{"formula": "H2* → 2 H* on O-precovered Mo(321) (10.8 O/nm²)", "case": "lateral cell area: 1.11 nm²", "xc": "optB88-vdW//rev-vdW-DF2", "remark": "the same calculation in rev-vdW-DF2 missed its lab check on clean surfaces' barriers", "activation barrier from the adsorbed reactant [eV]": 0.27}
{"formula": "amorphous indium gallium zinc oxide with an atomic ratio of In:Ga:Zn = 1:1:2", "case": "O atom (neighbours Zn at 1.88 Å (which has 3 O), Zn at 1.93 Å (5 O), Zn at 1.94 Å (4 O); 3.32 Å from the defect) at an O vacancy (charge 0; the missing O was bonded to 2 In and 2 Zn; nearest metals Zn at 1.7 Å, In at 2.0 Å, In at 2.1 Å, Zn at 2.4 Å and In at 3.2 Å), broadening of 1 eV, energy axis shifted so the ZnO peak matches experiment", "xc": "LAK with a full core hole on r2SCAN geometries", "remark": "not checked against measurements; a learned potential made the glass", "peak cross-section of the O K-edge absorption (1st of 3 peaks) [Mb]": 0.86, "peak cross-section of the O K-edge absorption (2nd of 3 peaks) [Mb]": 0.74, "peak cross-section of the O K-edge absorption (3rd of 3 peaks) [Mb]": 0.51}
{"formula": "amorphous Zr2Al2O7", "case": "reaction Zr-O + NH3 → Zr-NH2 + H-O of one molecule with one Zr-O bond, at one 2.03 Å bond picked for a low transition state and for a low product, with the attacked Zr bonded to 7 O, and the leaving O to 1 Al and 2 Zr at angles of 104° and 129° to the bond", "xc": "r2SCAN+rVV10", "remark": "this method missed its lab check on reaction energies; a learned potential made the glass; other bonds change too; the search is unsure in glasses with a metal; the attacked bond doesn't fully break", "free energy of reaction (each gas at 1 bar, 25 °C) [eV]": 1.18, "free energy of reaction (each gas at 1 bar, 400 °C) [eV]": 1.85, "free energy of reaction (each gas at 1 bar, 900 °C) [eV]": 2.72}
{"formula": "pristine W(110) slab", "case": "gain peak (mostly the antisymmetric C-H stretch of CH3 bonded to C; the lower in wavenumber of 2 such) in the infrared difference spectrum (after less before, reacting groups only, field normal to the surface, 20 cm-1 line width) of the step Ru(dmbd)(CO)3 → Ru(dmbd)(CO)2* + CO* (dmbd = 2,3-dimethylbutadiene), A_cell = 1.1 nm²", "xc": "r2SCAN+rVV10", "remark": "such values missed their lab check in r2SCAN+rVV10; the product may have lower forms", "harmonic wavenumber [cm-1]": 3038}
{"formula": "C", "sg": "Fd-3m", "case": "O on C's site next to a vacancy of C, net spin 3 μB at charge -1 and 2 μB at charge -2", "xc": "HISS", "remark": "the spin is unsure; a lower electronic state was found; such values missed their lab check", "relaxation energy (charge -1, from the geometry of charge -2) [eV]": 0.30, "Huang Rhys factor (charge -1, from the geometry of charge -2)": 4.3, "effective phonon energy (charge -1, along the -1/-2 configuration coordinate) [meV]": 70, "relaxation energy (charge -2, from the geometry of charge -1) [eV]": 0.30, "Huang Rhys factor (charge -2, from the geometry of charge -1)": 4.3, "effective phonon energy (charge -2, along the -1/-2 configuration coordinate) [meV]": 68}
{"formula": "ordered In0.25Al0.75P", "sg": "No. 215", "case": "Cl interstitial defect, ordered alloy, chemical potentials referenced to the elemental phases", "xc": "HSE06", "remark": "a lower state may be missing; the guest may have taken a host atom's site; not checked against measurements", "formation energy with Fermi level at valence band top (charge +3) [eV]": 0.64}
{"formula": "α-cristobalite SiO2(101) with 4.9 single silanols per nm²", "case": "band of the bend of OH bonded to Si (mixed with the Si-O stretch of OH bonded to Si; motion of the slab's own bonds; 5 modes per cell) at the reacting site after the step O-SiMe3* + BCl3 → O-BCl2* + SiMe3Cl (earlier: SiMe3(NMe2) binds at O-H and loses NMe2 as HNMe2), 1.6 nm² cell", "xc": "PBEsol", "remark": "not checked against measurements; the product may have lower forms; rough, from few k-points", "infrared intensity (per cell, summed over both in-plane directions) [km/mol]": 1100}
{"formula": "c-Si", "case": "substitutional Te paired with an O interstitial defect, charge +1, spin 1/2, about Cs symmetry, nucleus: O with 2 Si at 1.60 to 1.63 Å, part of the defect, 4.02 Å from the atom with the most spin", "xc": "DD-PBE0 on HSE06 geometries", "remark": "probably depends on the cell's size", "isotropic ¹⁷O hyperfine coupling a [MHz]": 0.02, "axial ¹⁷O hyperfine coupling b (A∥ = a + 2b) [MHz]": -0.60, "quadrupole coupling eQVzz/h of ¹⁷O [MHz]": -5.13, "net spin on the atom (in its Voronoi cell) [electrons]": 0.005}
{"formula": "amorphous Ga2O3", "case": "O atom (neighbours Ga at 1.87 Å (which has 4 O), Ga at 1.93 Å (6 O), Ga at 1.94 Å (3 O); 2.72 Å from the defect) at an O vacancy with one H 3.0 Å away (charge -1; as H on metal; the missing O was bonded to 3 Ga; the metals nearest to the vacant site are Ga at 1.5 Å, Ga at 1.8 Å, Ga at 2.3 Å, Ga at 3.2 Å and Ga at 3.5 Å)", "xc": "HSE06 ΔSCF on r2SCAN geometries", "remark": "not checked against measurements; a learned potential made the glass; metals trap two of the electrons; without the cell's charged background, about 0.2 eV higher per unit of positive charge", "core-level O 1s binding-energy shift (relative to its element's mean in the defect-free film) [eV]": -0.16}
{"formula": "gas-phase reaction RuCp2 + SiCl(OSiH3)3 → RuCpCl + Si(OSiH3)3(cyclo[CHCHCHCHCH])", "case": "second reactant: a molecular model of a chloride; surface modeled: silica", "xc": "transition-state theory with Eckart tunneling on ωB97M-V//ωB97X-D3(BJ)", "remark": "not checked against measurements", "log10 of the rate constant in cm³ molecule⁻¹ s⁻¹ (100 °C, high-pressure limit)": -47.8, "log10 of the rate constant in cm³ molecule⁻¹ s⁻¹ (200 °C, high-pressure limit)": -41.1, "log10 of the rate constant in cm³ molecule⁻¹ s⁻¹ (300 °C, high-pressure limit)": -36.7, "log10 of the rate constant in cm³ molecule⁻¹ s⁻¹ (400 °C, high-pressure limit)": -33.6}
{"formula": "amorphous Ga-Zn-O with Ga:Zn = 5:1", "case": "Ga atom (bonded to 4 O; 3.74 Å from the defect) at an O vacancy (charge +2; the missing O was bonded to 3 Ga; nearest metals Ga at 1.6 Å, Ga at 2.2 Å, Ga at 2.6 Å, Ga at 3.3 Å and Ga at 3.4 Å)", "xc": "HSE06 on r2SCAN geometries", "remark": "such values missed their lab check; a learned potential made the glass; includes a lasting rearrangement of the glass", "quadrupole coupling C_Q of ⁷¹Ga [MHz]": -23.7}
{"formula": "pristine rhodium (111) substrate", "case": "surface Rh atom (bonded to H and 9 Rh; level with the adsorbate-free surface's top heavy atom; one of 2 alike) beside the adsorbed product of the step NH3 → NH2* + H* (NH3 dissociates at a bond to H), coverage 1.01 × 10¹⁴ cm⁻²", "xc": "r2SCAN ΔSCF on r2SCAN+rVV10 geometries", "remark": "the product may have lower forms", "core-level Rh 3d5/2 binding energy (from the Fermi level, calibrated to one measured line) [eV]": 306.77, "core-level Rh 3d5/2 binding-energy shift (relative to the substrate's own line) [eV]": -0.45, "initial-state part of the Rh 3d5/2 shift (relative to the substrate's own line) [eV]": -0.49, "final-state (screening) part of the Rh 3d5/2 shift (relative to the substrate's own line) [eV]": 0.04}
{"formula": "4H-SiC", "case": "H substituting for C, 4H structure, H off-center at the quasicubic C site, in the +1 charge state", "xc": "r2SCAN + T-matrix", "remark": "not checked against measurements; the defect's scattering is probably a little low; a charged defect's resonance can depend on the cell's size", "lowest resonant phonon-scattering frequency (sharp or broad, from the scattering phase shifts) [THz]": 3.8}
{"formula": "bare hexagonal La2O3(0001)", "case": "C atom (bonded to 3 H and Si; one of 3 alike) of intact adsorbed SiMe3(NMe2), coverage 0.83 per nm²", "xc": "r2SCAN on r2SCAN+rVV10 geometries", "Bader charge of C (ground state) [e]": -0.72, "range of the initial-state C 1s shifts over the like atoms (highest less lowest) [eV]": 0.10}
{"formula": "amorphous In-Ga-O with In:Ga = 1:2", "case": "O atom (bonded to 3 Ga; 3.49 Å from the defect) at interstitial H (charge -1; as a hydroxyl; nearest metals Ga at 2.4 Å, In at 2.8 Å, Ga at 2.9 Å, Ga at 3.1 Å and Ga at 3.4 Å)", "xc": "r²SCAN", "remark": "such values missed their lab check; a learned potential made the glass; metals trap two of the electrons, and in HSE06 such forms are almost never as stable as charge +1", "quadrupole coupling C_Q of ¹⁷O [MHz]": 6.09, "field-gradient asymmetry η": 0.50}
{"formula": "amorphous Ga-Zn-O with Ga:Zn = 1:1", "case": "Zn atom (bonded to 5 O at 1.96 to 2.34 Å), melt-quench model no. 4, without defects", "xc": "r2SCAN with semicore states", "remark": "such values missed their lab check; a learned potential made the glass", "quadrupole coupling C_Q of ⁶⁷Zn [MHz]": 14.4}
{"formula": "amorphous indium gallium zinc oxide with an atomic ratio of In:Ga:Zn = 5:1:6", "case": "O atom (bonded to 2 In and 1 Zn at 1.94 to 2.11 Å), melt-quench model no. 6, without defects", "xc": "LAK on r2SCAN geometries", "remark": "such values missed their lab check; a learned potential made the glass", "quadrupole coupling C_Q of ¹⁷O [MHz]": 3.79}
{"formula": "the aqueous cleavage of the Zr-O bond of Zr(OH)2F-OZr(OH)3 (a cluster model of ZrO2) by HCl", "case": "3 further explicit waters, etchant at 1 mol/L, its parts already together, a path on which the metal first binds the new group", "xc": "r2SCAN-D4/SMD//B3LYP-D4", "remark": "this method missed its lab check; the metal has fewer neighbors than in many solids, so may react far more easily than its film; the metal may hold too few waters; ωB97M-V's barriers on metals are below measured ones; forms with a further bridge, which can be much lower, were left out", "Gibbs energy barrier at 25 °C (largest rise from the reactants or any minimum reached first, even off the path) [kJ/mol]": 53.2, "log10 of the Eyring rate per bond in s⁻¹ (25 °C, 1 mol/L of preassociated etchant)": 3.5}
{"formula": "fluorinated (111) facet of bixbyite In2O3 carrying 3.4 F per square nanometre", "case": "reaction In(THF)* + 3 F* → In vacancy + InF3(THF)(g) at a top In atom (originally bonded to 3 O and 3 F), A = 1.78 nm² per surface cell", "xc": "rev-vdW-DF2//r2SCAN+rVV10", "remark": "not checked against measurements; a state may be metastable", "desorption energy of the etch product [eV]": 4.81}
{"formula": "zinc-blende ZnS(110), with one H2S for each top Zn, a third of them split into SH and H", "case": "band of the S-H stretch of weakly hydrogen-bonded SH2 bonded to Zn (the 4th highest in wavenumber of 4 such; one mode per cell), 1.2 nm² cell", "xc": "rev-vdW-DF2", "harmonic wavenumber [cm-1]": 2220}
{"formula": "VSi2", "sg": "No. 180", "case": "C40 phase, under uniaxial tensile stress along [0001]", "xc": "PBEsol", "remark": "the same calculation in r2SCAN missed its lab check", "ideal tensile strength (first peak of the true stress) [GPa]": 37.8}
{"formula": "wurtzite AlN", "case": "Ca substituting for Al paired with Hf substituting for Al, charge -1, spin 1/2, about C1 symmetry, nucleus: Al with 4 N at 1.87 to 1.90 Å, 5.33 Å from the atom with the most spin", "xc": "HSE06", "remark": "the isotropic part lacks core polarization", "isotropic ²⁷Al hyperfine coupling a [MHz]": 30.3, "axial ²⁷Al hyperfine coupling b (A∥ = a + 2b) [MHz]": 1.23}
{"formula": "inward diffusion of H on Si/Ti-terminated TiSi2 (C54) (131)", "case": "axes a < b < c, 1.4 H atoms/nm², from its most stable site up to 2.15 Å deep to that 2.15 to 4.3 Å deep, no tunneling", "xc": "r2SCAN+rVV10 + harmonic transition-state theory on rescaled rev-vdW-DF2 geometries and vibrations", "remark": "not checked against measurements", "log10 of the rate constant in s⁻¹ (200 °C)": 9.4, "log10 of the rate constant in s⁻¹ (300 °C)": 10.1, "log10 of the rate constant in s⁻¹ (400 °C)": 10.6}
{"formula": "the reaction Ir(CH2CHCH2)(CO)3* → Ir(CH2CCH2)(CO)3* + H* on Ir(111) precovered with 5.6 NH per nm²", "case": "1.61 nm² cell", "xc": "harmonic transition-state theory on RPBE//rev-vdW-DF2", "remark": "the layer has a lower arrangement that the search missed; the layer rearranges into a higher form than its reference, and a lower one may exist; the search may have missed a lower arrangement of the layer; may be too fast, as any rise to the separated fragments isn't counted", "log10 of the reaction probability per collision from the gas (300 °C, if the layer doesn't block it)": -6.8}
{"formula": "amorphous Ga-Zn-O with Ga:Zn = 1:2", "case": "O atom (bonded to 2 Ga and 1 Zn; 3.92 Å from the defect) at interstitial H (charge +1; as a hydroxyl; nearest metals Ga at 2.5 Å, Zn at 2.6 Å, Zn at 2.7 Å, Ga at 2.8 Å and Zn at 3.0 Å)", "xc": "r²SCAN", "remark": "not checked against measurements; a learned potential made the glass; includes a lasting rearrangement of the glass; without the cell's charged background, about 0.2 eV higher per unit of positive charge; with the core hole its sign may differ", "initial-state O 1s binding-energy shift (relative to its element's mean in the defect-free film) [eV]": -0.10, "initial-state O 1s binding-energy shift (relative to the same atom without the defect) [eV]": -0.04}
{"formula": "perovskite SrHfO3 with 2 Bi for Sr and 1 Sr vacancy in 8 formula units", "case": "lowest arrangement found, stress-free, space group Pm", "xc": "r2SCAN+rVV10", "remark": "not checked against measurements", "effective coordination number of Bi": 5, "largest displacement of Bi from its ideal site [Å]": 0.49, "mean bond length of Hf [Å]": 2.077, "shortest bond of Hf [Å]": 2.006, "effective coordination number of Hf": 5.9, "largest displacement of Hf from its ideal site [Å]": 0.11}
{"formula": "pristine (-111) facet of m-ZrO2", "case": "Si atom (in Cl2Si; bonded to 2 Cl, and to 2 O of the surface) of the adsorbed product of the step SiCl3* → SiCl2* + Cl* (earlier: Si2Cl6 dissociates at its bond to SiCl3; SiCl3 = trichlorosilyl), coverage 0.75 × 10¹⁴ cm⁻²", "xc": "PBEsol ΔSCF on r2SCAN+rVV10 geometries", "remark": "its lab check passed, but had no case like this; the product may have lower forms", "core-level Si 2p3/2 binding energy (from the vacuum level of the adsorbate-free surface, calibrated to one measured line) [eV]": 107.07}
{"formula": "dissociation of SiH2I2* into SiHI2* and H* on the Si-terminated (112) surface of tetragonal WSi2 precovered with 14.5 Si/nm²", "case": "lateral cell area: 1.24 nm²", "xc": "harmonic transition-state theory on rev-vdW-DF2", "remark": "this method missed its lab check on clean surfaces' barriers; the surface itself rearranges; the layer rearranges into a lower form than its reference; an adsorbed state may be short-lived; the search may have missed a lower arrangement of the layer", "log10 of the forward rate constant in s⁻¹ (200 °C)": 9.7, "log10 of the forward rate constant in s⁻¹ (300 °C)": 10.2, "log10 of the forward rate constant in s⁻¹ (400 °C)": 10.5}
{"formula": "zinc-blende GaAs", "sg": "F-43m", "case": "Ga on As's site next to N on As's site, charge 0, spin 1, about Cs symmetry, nucleus: As with 4 Ga at 2.45 to 2.47 Å, 4.02 Å from the atom with the most spin, mean of 2 alike, the lower in isotropic coupling's size of 2 such", "xc": "r2SCAN on HSE06 geometries", "remark": "the ground state is unsure", "quadrupole coupling eQVzz/h of ⁷⁵As [MHz]": 8.60, "net spin on the atom (in its Voronoi cell) [electrons]": 0.043}
{"formula": "amorphous hydrogenated silicon carbide (a-SiC:H) containing 42 at.% hydrogen (Si40C44H60 model)", "case": "reaction Si-C + CH3OH → Si-OCH3 + H-C of one molecule with one Si-C bond, reaction at Si having 1 Si–H and 3 Si–C bonds, cleaving a representative 1.86 Å bond to C that is 4-fold coordinated by Si at 95°, 104° and 109° to the cleaved bond", "xc": "r2SCAN+rVV10", "remark": "this method missed its lab check on reaction energies; the glass is a bond-switching model", "free energy of reaction (each gas at 1 bar, 25 °C) [eV]": 1.83, "free energy of reaction (each gas at 1 bar, 400 °C) [eV]": 2.59, "free energy of reaction (each gas at 1 bar, 900 °C) [eV]": 3.54}
{"formula": "thermal ALD of Pt on Pt(111) using PtF6 and SiH4", "case": "doses: 10 Pa for 2 s then 100 Pa for 10 s, with 5 s purges", "xc": "a mean-field microkinetic model on optB88-vdW//rev-vdW-DF2 (worse than guessing on published processes)", "remark": "this model missed its lab check; some by-products' volatility is assumed; saturation is unsure, as dense layers rebuild the surface; self-limited growth", "net Pt growth per cycle (200 °C) [atoms/nm²]": 0.48, "net Pt growth per cycle (300 °C) [atoms/nm²]": 0.66, "net Pt growth per cycle (400 °C) [atoms/nm²]": 5.0}
{"formula": "Nb", "sg": "No. 229", "case": "diffusion of interstitial Mn", "xc": "optB86b-vdW on r2SCAN geometries", "remark": "not checked against measurements; a lower path may be missing; activation energies built on it missed their lab check", "migration barrier (in all three dimensions) [eV]": 0.12}